{"compound": "lithium silver antimonide Li5Ag4Sb3", "space_group": "No. 119", "system": "pair: Ag Li", "method": "a learned potential", "lowest energy to swap two atoms with a machine-learned force field (MLFF-optimized cells, not reoptimized by DFT) [eV]": 0.03, "MLIP energy of the most stable alternative ordering relative to the crystal (smallest cells, or any cell if clearly below the crystal, relaxed with the MLIP but not DFT) [meV atom⁻¹]": 0.0}